interstitial H near the interface of SiO2 on the polar faces of 4H-SiC (model 3) (3.1 Å into the amorphous SiO2 from interface 1, the Si face, (0001), of 4H-SiC against SiO2, bonded to 1 O at charge +1, bonded to 1 Si at charge -1) was studied in HSE (remark: one site in one model; a metastable level; its rebonding leaves an atom further out short of a bond; the defect moves or rebonds away from this site; this method missed its lab check; includes rebonding), where its vertical (0 → -1) level relative to the valence band maximum of 4H-SiC equals 3.28 eV, its relaxation energy after the vertical transition from charge 0 to -1 equals 1.43 eV and its ΔQ (0/-1) equals 10.2 amu^½ Å. silicon substituted for carbon near the interface of Al2O3 with the (0001) face of 4H-SiC (Al2O3 on C-face 4H-SiC(000-1), interface 2, 5.8 Å deep in the 4H-SiC, site with 4 Si neighbours) was studied in HSE (remark: one site in one model; this method missed its lab check), where its vertical (+1 → 0) level relative to the valence band maximum of 4H-SiC equals 0.70 eV, its relaxation energy after the vertical transition from charge +1 to 0 equals 0.38 eV, its vertical (0 → +1) level relative to the valence band maximum of 4H-SiC equals 0.03 eV, its relaxation energy after the vertical transition from charge 0 to +1 equals 0.30 eV and its ΔQ (+1/0) equals 1.0 amu^½ Å.